Computed values

Compound	Symmetry	System	Theory	Result
SbInSe2Te	-	2D slab, +1% biaxial strain in its plane	PET-OMAD-S (machine-learned potential)	lowest ω_opt(Γ) (< 0 if imaginary) 31.07 1/cm
Y2CoAg	P4/mmm	-	PET-OMat-S (machine-learned potential)	lowest ω_opt(Γ) (< 0 if imaginary) 86.15 1/cm
In2CuAsS2	I-4m2, no. 119	on the lattice of CuIn2SbS2	PET-MAD-S 1.6 (machine-learned potential)	lowest ω_opt(Γ) (< 0 if imaginary) 56.43 1/cm
Zn3SSeTe	P3m1, no. 156	-	Stillinger-Weber (force field)	lowest ω_opt(Γ) (< 0 if imaginary) 63.98 1/cm
GaBP2	P3m1, no. 156	-	PET-MAD-S 1.6 (machine-learned potential)	lowest ω_opt(Γ) (< 0 if imaginary) 135.6 1/cm
WHf2SiO8	I-4m2, no. 119	-	DFT (PBEsol)	lowest ω_opt(Γ) (< 0 if imaginary) -85.31 1/cm
hexagonal-diamond Ge	P63/mmc	-	DFT (PBE)	lowest ω_opt(Γ) (< 0 if imaginary) 49.46 1/cm
ZrHf3CP3	Amm2, no. 38	-	PET-OMAD-S (machine-learned potential)	lowest ω_opt(Γ) (< 0 if imaginary) 82.04 1/cm
YScInN3	Imm2	-	PET-OMat-S+D3(BJ) (machine-learned potential)	lowest ω_opt(Γ) (< 0 if imaginary) 123.6 1/cm
WO3 (tungsten trioxide)	P-42_1m, no. 113	+1.5% uniaxial strain along [110]	r2SCAN meta-GGA	lowest ω_opt(Γ) (< 0 if imaginary) -31.82 1/cm
SrB6	Pm-3m	-2.4% uniaxial strain along [110]	r2SCAN meta-GGA	lowest ω_opt(Γ) (< 0 if imaginary) 158.1 1/cm
cubic Laves phase Ru2Th	-	+2% biaxial strain in the (001) plane	r2SCAN meta-GGA	lowest ω_opt(Γ) (< 0 if imaginary) 32.71 1/cm
Cd2Mg2Se3Te	P3m1, no. 156	-	DFT-LDA	lowest ω_opt(Γ) (< 0 if imaginary) 27.92 1/cm
Ga2SeS	R3m, no. 160	-	PBE+D3(BJ)	lowest ω_opt(Γ) (< 0 if imaginary) 62.34 1/cm
AgTi2	I4/mmm, no. 139	+3% uniaxial strain along [110]	EAM (force field)	lowest ω_opt(Γ) (< 0 if imaginary) 102.3 1/cm
InFe4Ti2As	R-3m, no. 166	-	MACE-MPA-0 (machine-learned potential)	lowest ω_opt(Γ) (< 0 if imaginary) 115.0 1/cm
YAlN2	P3m1	-	DFT (PBEsol)	lowest ω_opt(Γ) (< 0 if imaginary) 169.9 1/cm; average high-frequency dielectric constant 6.255; polarization-averaged long-wavelength refractive index 2.501; birefringence n_∥ − n_⊥ relative to the optic axis -0.135
InAlPAs	R3m	-	PBEsol+D3	lowest ω_opt(Γ) (< 0 if imaginary) 57.49 1/cm
In4PAs3	Amm2, no. 38	-	PET-OMat-S (machine-learned potential)	lowest ω_opt(Γ) (< 0 if imaginary) 42.72 1/cm
MoPtS4	P2/m, no. 10	-	rev-vdW-DF2	lowest ω_opt(Γ) (< 0 if imaginary) -78.98 1/cm
SnHfO4	Cmmm, no. 65	-2.4% uniaxial strain along [100]	DFT (PBEsol)	lowest ω_opt(Γ) (< 0 if imaginary) 103.4 1/cm
TaW	Cmmm	+1.2% biaxial strain in the (001) plane	PET-OMat-S (machine-learned potential)	lowest ω_opt(Γ) (< 0 if imaginary) 134.1 1/cm
Pb4Sn3Te7	C2/m	-	MACE-MPA-0 (machine-learned potential)	lowest ω_opt(Γ) (< 0 if imaginary) 14.78 1/cm
TiHfSe4	P-4m2, no. 115	-	PET-OMAD-S (machine-learned potential)	lowest ω_opt(Γ) (< 0 if imaginary) -76.70 1/cm